{"compound": "hexagonal YNiAl", "space_group": "P-62m, no. 189", "method": "DFT (PBEsol)", "mean density of states in a window of roughly ±0.2 eV centred on EF [states/eV per atom]": 0.791}
{"compound": "rhombohedral CoCu", "space_group": "R-3m, no. 166", "method": "optB88-vdW", "mean density of states in a window of roughly ±0.2 eV centred on EF [states/eV per atom]": 0.993, "mean Fermi speed [10⁵ m/s]": 3.388, "spin polarization around the Fermi energy [%]": -65.62, "max. atomic spin moment ms [Bohr magnetons]": 1.541}